Within DFT-r2SCAN, K4LiTa3O10 (P6_3mc, #186) is found to have a calculated density of 4.99 g/cm^3, an energy above the convex hull of competing phases of 69 meV/atom and a cohesive energy (E_coh) of 5.87 eV per atom. Within DFT-r2SCAN, Rb2HgF4 (Fd-3m, #227) is found to have a calculated density of 4.75 g/cm^3, an energy above the convex hull of competing phases of 100 meV/atom and a cohesive energy (E_coh) of 3.06 eV per atom. In experiments on MgGeO3 (ilmenite, R-3), the density is 4.97 g/cm³. Within DFT-r2SCAN, MgGeO3 (Pna21) is found to have a calculated density of 5.24 g/cm^3, an energy above the convex hull of competing phases of 100 meV/atom and a cohesive energy (E_coh) of 5.07 eV per atom. Within DFT-PBEsol, LiMg2Ga2 (P4/m) is found to have a calculated density of 3.62 g/cm^3 and a DOS at EF of 0.32 per eV per atom. Tl3SbS3 (R3m, #160) was studied in DFT-r2SCAN, where its calculated density equals 6.79 g/cm^3, its energy above the convex hull of competing phases equals -8 meV/atom and its cohesive energy (E_coh) equals 2.96 eV per atom. When BaZrCl6 (phase not stated) is measured, the density is 3.15 g/cm³ (298 K). BaZrCl6 (R-3, #148) was studied in r²SCAN+rVV10, where its calculated density equals 3.09 g/cm^3 and its cohesive energy (E_coh) equals 4.47 eV per atom. TlAgS (Pnma, #62) was studied in r²SCAN+rVV10, where its calculated density equals 8.58 g/cm^3, its energy above the convex hull of competing phases equals 3 meV/atom and its cohesive energy (E_coh) equals 3.14 eV per atom. Within DFT-r2SCAN, Li5PtN2 (P2/m, #10) is found to have a calculated density of 4.79 g/cm^3, an energy above the convex hull of competing phases of 23 meV/atom, a cohesive energy (E_coh) of 3.35 eV per atom and a DOS at EF of 0.12 per eV per atom. YFe2SiC (Cmcm, #63) was studied in DFT-PBEsol, where its calculated density equals 6.29 g/cm^3 and its DOS at EF equals 0.78 per eV per atom. La2NIBr2 (Ima2) was studied in DFT-r2SCAN, where its calculated density equals 5.46 g/cm^3, its energy above the convex hull of competing phases equals 22 meV/atom and its cohesive energy (E_coh) equals 4.85 eV per atom. LiPt2Cu (Pmm2, #25) was studied in DFT-PBEsol, where its calculated density equals 14.25 g/cm^3 and its DOS at EF equals 0.37 per eV per atom. Na2SO4·H2O (P2_1, #4) was studied in DFT-r2SCAN, where its calculated density equals 2.01 g/cm^3, its energy above the convex hull of competing phases equals 32 meV/atom and its cohesive energy (E_coh) equals 4.06 eV per atom.